First-principles data

Q: What does GGA-PBEsol give for SnGe3 (R3m) (-1% isotropic strain within the (11-20) plane)?
A: The density of states within about 0.2 eV of the Fermi level is 0.063 states/eV per atom, the energy relative to the unstrained cell is 2.117 meV/atom and the mean in-plane stress, positive in tension is -1.262 GPa.

Q: What does r²SCAN give for Au3Sn (Pm-3m)?
A: The formation energy is 0.02 eV/atom.

Task: estimate the PET-OMat-S (machine-learned potential) result for BiAsSe4 (Cm) (remark: without LO-TO splitting).
Answer: highest zone-center phonon frequency 219 cm-1

Q: What does LDA (VWN) give for TiCoGe (P-62m)?
A: The theoretical band gap is 0.00 eV.